Calculated properties

compound  symmetry  method  result
RbFe2OF5  I41md  r2SCAN+U  maximum local moment m$_{max}$ 3.84 Bohr magnetons; saturation magnetic polarisation J$_{s}$ 0.00 T; min(E$_{non}$-FM) − E$_{FM}$ -171.2 meV per magnetic atom
Mg$_{4}$PdO$_{5}$ (magnesium palladium oxide)  C2/m  PBE  shear modulus G 95 GPa; Young's modulus 234 GPa
ScMgSi (scandium magnesium silicide)  P$\bar{6}$2m  r2SCAN  density 2.81 g cm⁻³; energy relative to the most stable decomposition products 113 meV atom⁻¹; cohesive energy 3.94 eV/atom; DOS(E$_{F}$) 0.48 per eV per atom
Cs2FeSbSe4  C2/m  r2SCAN+rVV10  maximum local moment m$_{max}$ 3.37 Bohr magnetons; saturation magnetic polarisation J$_{s}$ 0.00 T; min(E$_{non}$-FM) − E$_{FM}$ -505 meV per magnetic atom